Hf2InB (No. 194), partner: Zn(0001)
functional: r2SCAN meta-GGA
work of adhesion Wad on Zn(0001) (r2SCAN): 2.60 J m⁻²
wetting ratio with the zinc (0001) surface calculated using the r²SCAN meta-GGA: 3.35